## HfZrO4 in P21, Ti on Zr's site, an ordered alloy, in the growth that favours it most, with chemical potentials relative to the elements of -7.8 eV for Ti and -9.04 eV for Zr
r2SCAN with HSE06 band edges results
remark: not checked against measurements
formation energy (charge +2, Fermi level at VBM): -1.12 eV
formation energy (charge 0, Fermi level at VBM): 0.52 eV
formation energy (charge -1, Fermi level at VBM): 4.49 eV
formation energy (charge -2, Fermi level at VBM): 9.42 eV
energy of defect formation with the Fermi level at the gap centre: 0.52 eV

## oxidation by aqueous H2O2 of the Si–H bond in SiGe modeled as a SiH(GeH3)F–H cluster, 3 further explicit waters, etchant at 1 mol/L, multistep oxidation
PBE0-D3(BJ)/SMD//B3LYP-D4 results
remark: this method missed its lab check
ΔG‡ at 25 °C (maximum rise in G from the reactants or any prior minimum): 90.8 kJ/mol
decadic logarithm of the Eyring–Polanyi rate per bond in s⁻¹ at 25 °C with etchant at 1 mol dm⁻³: -3.1